Simulation summary

Crystal & System & Theory & Remark & Segregation energy from a substitutional site in bulk Ru (negative if bound) [eV] \\
\hline
Zn segregated to the (21-31) twin boundary of hcp Ru & substitutional at the most open Ru site, one solute per 0.93 nm² & r²SCAN & this method missed its lab check & -0.53 \\